DFT results

[r2SCAN meta-GGA] RuSi2 in Fm-3m: V/N = 14.9 Å³/atom
[r2SCAN meta-GGA] N2WZr in P-6: ΔEf = -1.14 eV/atom
[BEEF-vdW] IrNi5 in Cmmm: electronic DOS in a window of about ±0.2 eV centered on the Fermi energy = 1.556 states/eV per atom, spin polarization P close to the Fermi level = -48.29 %, maximum spin magnetic moment on a single atom = 0.681 μ_B
[r²SCAN+D3(BJ)] HfSe3 in P21/m, +1.5% shear deformation between [100] and [010] (remark: without LO-TO splitting): ω_max(Γ) = 294 cm^-1; vs experimental value: unstrained HfSe3 (P21/m): highest zone-centre phonon = 296 cm⁻¹ (Ag diatomic Se-Se stretch, Raman)